4H-elemental silver (0001) surface (space group P6<sub>3</sub>/mmc), 11.7 Å film by PBE+D2 → electronic density of states near the Fermi level (within about 0.2 eV) 0.285 states/eV per atom
MoIr (10-10) surface (space group R-3m), 6.3 Å film by DFT-PBEsol → average nearest-neighbour interatomic distance 2.628 angstrom, z<sub>max</sub> − z<sub>min</sub> of the slab's atomic positions 5.255 angstrom, shortest nearest-neighbor distance 2.599 angstrom
ordered SnS<sub>1.75</sub>Se<sub>0.25</sub> (space group Pm), V<sub>S</sub><sup>0</sup> (site 7 of 7), 24-atom cell by HSE06@PBE → calculated largest gap near E<sub>F</sub> 1.010 eV, calculated energy separation between the highest filled and lowest empty states 1.010 eV
Al<sub>2</sub>NP (space group P3m1) by DFT-PBE → average volume per atom 15.3 Å³ per atom
P-gold monobromide, sheet, 3 layers by r2SCAN+D3(BJ) → ionisation energy 5.49 eV
B20 nickel monosilicide by DFT-PBEsol → electronic density of states near the Fermi level (within about 0.2 eV) 0.336 states/eV per atom
MoGe2 (space group Pnma) by PET-MAD-S 1.6 (machine-learned potential) → E<sub>form</sub> -0.14 eV atom⁻¹
TiNiGeV (100) surface (space group Pmn2<sub>1</sub>), 4.2 Å film by optB86b-vdW (remark: doubtful: it includes the strain energy of another functional's geometry) → surface energy per unit area 1.92 J/m^2
ordered Sn<sub>0.5</sub>Ge<sub>2.5</sub>N<sub>4</sub> (space group Pm), V<sub>Ge</sub><sup>0</sup> (site 4 of 5), 28-atom cell by DFT-PBEsol → total spin magnetic moment of the cell 4 μB, maximum local spin moment 0.589 μB
PbFCl (space group Pmmn), O<sub>F</sub>, under -2% of biaxial strain in the (100) plane, 1 in 8 by SevenNet-l3i5 (machine-learned potential) → substitutional energy 2.91 eV
PrSbTe (space group P4/nmm) by DFT-PBE → calculated VBM–CBM gap 0.00 eV
InGaSeTe (space group P3m1) by MACE-MPA-0+D3(BJ) (machine-learned potential) → bulk modulus K 30 GPa
BeGeAs2 (space group R3m), P substituting for As (next to 1 Be and 3 Ge), 1 in 14 by PBE+D3 → electronic density of states near the Fermi level (within about 0.4 eV) 0.068 states/eV per atom
Mg<sub>3</sub>STe<sub>2</sub> (11-20) surface (space group P-3m1), 4.0 Å film by DFT-HSE06 → conduction band minimum below the vacuum level 3.15 eV
InAlSe<sub>3</sub> (space group R32) by DFT (LDA) → G<sub>H</sub> 27.90 GPa, VRH-averaged elastic modulus E 74.45 GPa, elastic constant C<sub>11</sub> 121.6 GPa, elastic constant C<sub>12</sub> 63.96 GPa, elastic constant C<sub>13</sub> 46.55 GPa, elastic constant C<sub>33</sub> 118.8 GPa
Ni<sub>4</sub>AuCuSn<sub>2</sub> (space group R-3m), Fe<sub>Ni</sub> (next to 3 Au, 1 Cu, 6 Ni and 4 Sn), 1 in 16 by SevenNet-l3i5 (machine-learned potential) → substitutional energy 0.77 eV